Computed values

[r²SCAN] Pd2Cu11Zn7 (P4/mmm): energy relative to the most stable decomposition products = 16 meV atom⁻¹, density of states at the Fermi level = 0.26 per eV per atom